DFT results

With G0W0@r2SCAN (with r2SCAN's spin-orbit coupling added), we obtain for ZnGa2SiAs4 (I-42m) a computed lowest direct G₀W₀ quasiparticle gap including SOC of 1.81 eV and a computed energy difference between the lowest direct and fundamental quasiparticle gaps (G₀W₀ including spin–orbit coupling) of 0.00 eV.
Calculations on GaSb2S4Cl (No. 11) with G0W0@r2SCAN (with r2SCAN's spin-orbit coupling added) yield a computed lowest direct G₀W₀ quasiparticle gap including SOC of 2.75 eV and a computed energy difference between the lowest direct and fundamental quasiparticle gaps (G₀W₀ including spin–orbit coupling) of 0.13 eV.
With G0W0@r2SCAN (with r2SCAN's spin-orbit coupling added), we obtain for GaAl4P5 (Cmc21) a computed lowest direct G₀W₀ quasiparticle gap including SOC of 3.11 eV and a computed energy difference between the lowest direct and fundamental quasiparticle gaps (G₀W₀ including spin–orbit coupling) of 0.34 eV.
With G0W0@r2SCAN (with r2SCAN's spin-orbit coupling added), we obtain for TiSn2O4 (No. 135) a computed lowest direct G₀W₀ quasiparticle gap including SOC of 2.48 eV and a computed energy difference between the lowest direct and fundamental quasiparticle gaps (G₀W₀ including spin–orbit coupling) of 0.03 eV.
With G0W0@r2SCAN (with r2SCAN's spin-orbit coupling added), we obtain for CdGa2Al2SiSb6 (No. 122) a computed lowest direct G₀W₀ quasiparticle gap including SOC of 1.04 eV and a computed energy difference between the lowest direct and fundamental quasiparticle gaps (G₀W₀ including spin–orbit coupling) of 0.00 eV.
Calculations on Bi2Si2O7 (C2/m) with G0W0@r2SCAN (with r2SCAN's spin-orbit coupling added) yield a computed lowest direct G₀W₀ quasiparticle gap including SOC of 3.80 eV and a computed energy difference between the lowest direct and fundamental quasiparticle gaps (G₀W₀ including spin–orbit coupling) of 0.05 eV.
With G0W0@r2SCAN (with r2SCAN's spin-orbit coupling added), we obtain for CsVF6 (No. 148) a computed lowest direct G₀W₀ quasiparticle gap including SOC of 6.86 eV and a computed energy difference between the lowest direct and fundamental quasiparticle gaps (G₀W₀ including spin–orbit coupling) of 0.03 eV.
Calculations on RbKNaBiTe3 (P213) with G0W0@r2SCAN (with r2SCAN's spin-orbit coupling added) yield a computed lowest direct G₀W₀ quasiparticle gap including SOC of 2.43 eV and a computed energy difference between the lowest direct and fundamental quasiparticle gaps (G₀W₀ including spin–orbit coupling) of 0.08 eV.
Calculations on CaPbS2 (No. 123) with G0W0@r2SCAN (with r2SCAN's spin-orbit coupling added) yield a computed lowest direct G₀W₀ quasiparticle gap including SOC of 0.58 eV and a computed energy difference between the lowest direct and fundamental quasiparticle gaps (G₀W₀ including spin–orbit coupling) of 0.00 eV.
Calculations on Mg2Si2AsP3 (C2) with G0W0@r2SCAN (with r2SCAN's spin-orbit coupling added) yield a computed lowest direct G₀W₀ quasiparticle gap including SOC of 2.27 eV and a computed energy difference between the lowest direct and fundamental quasiparticle gaps (G₀W₀ including spin–orbit coupling) of 0.00 eV.
Calculations on Mg2HfZrO6 (No. 146) with G0W0@r2SCAN (with r2SCAN's spin-orbit coupling added) yield a computed lowest direct G₀W₀ quasiparticle gap including SOC of 7.53 eV and a computed energy difference between the lowest direct and fundamental quasiparticle gaps (G₀W₀ including spin–orbit coupling) of 0.07 eV.
With G0W0@r2SCAN (with r2SCAN's spin-orbit coupling added), we obtain for NaLiSbAsO6 (R3) a computed lowest direct G₀W₀ quasiparticle gap including SOC of 6.21 eV and a computed energy difference between the lowest direct and fundamental quasiparticle gaps (G₀W₀ including spin–orbit coupling) of 0.14 eV.
With G0W0@r2SCAN (with r2SCAN's spin-orbit coupling added), we obtain for PbO (No. 39) a computed lowest direct G₀W₀ quasiparticle gap including SOC of 3.17 eV and a computed energy difference between the lowest direct and fundamental quasiparticle gaps (G₀W₀ including spin–orbit coupling) of 0.26 eV.
With G0W0@r2SCAN (with r2SCAN's spin-orbit coupling added), we obtain for CdBe4Te5 (No. 44) a computed lowest direct G₀W₀ quasiparticle gap including SOC of 2.66 eV and a computed energy difference between the lowest direct and fundamental quasiparticle gaps (G₀W₀ including spin–orbit coupling) of 0.10 eV.
Calculations on Y3O3(OH)Se (No. 5) with G0W0@r2SCAN (with r2SCAN's spin-orbit coupling added) yield a computed lowest direct G₀W₀ quasiparticle gap including SOC of 3.83 eV and a computed energy difference between the lowest direct and fundamental quasiparticle gaps (G₀W₀ including spin–orbit coupling) of 0.00 eV.
With G0W0@r2SCAN, we obtain for LiC32O4N2H33 (No. 1) a computed lowest direct G₀W₀ quasiparticle gap including SOC of 4.43 eV and a computed energy difference between the lowest direct and fundamental quasiparticle gaps (G₀W₀ including spin–orbit coupling) of 0.00 eV.